Crystal & Case & Theory & Remark & Molecular adsorption energy, E(surface + molecule) − E(surface) − E(molecule) [eV] \\
\hline
clean TiN(100) & Mo(CO)6 adsorbed on a full inhibitor layer of pivalic acid (bound by tBuCOOH → C5H9O2* + ½ H2; 3.9 per nm²), 1.78 nm² surface unit cell & rev-vdW-DF2//r²SCAN+rVV10 & not checked against measurements; its electronic state is in doubt; the reference layer relaxed to a lower form & -0.33 \\
amorphous HfO$_2$ surface with an OH density of 6.7 nm⁻² and chemisorbed O-MoH(C$_5$H$_5$)$_2$* formed when MoCp2H2 reacts at O-H* and releases H$_2$ & H2 adsorbed, 1.19 nm² surface unit cell & r²SCAN+rVV10 & not checked against measurements; one patch of a glass that a learned potential made; the reference surface relaxed to a lower form & -0.12 \\
amorphous SiO2 with 4.1 OH per nm² & HfCl4 adsorbed on a full inhibitor layer of phenol (bound by phenol + OH* → C6H5O* + H2O; 4.1 per nm²), less one molecule per cell,, 1.45 nm² cell & ωB97M-V//r²SCAN+rVV10 & not checked against measurements; one patch of a glass that a learned potential made; the slab has a lower form & -0.70 \\